First-principles data

free-standing (010) slab of polar orthorhombic (Pca21) Hf0.5Zr0.5O2 with 2 cation layers, polarization along the c axis, alternating Hf/Zr layers, bare surfaces; HSE06 on r2SCAN+rVV10 geometries (remark: this method missed its lab check; it may have no barrier to the lower form; only metastable; the k-mesh can miss a band edge); IP (bulk VBM, average of both sides) 8.02 eV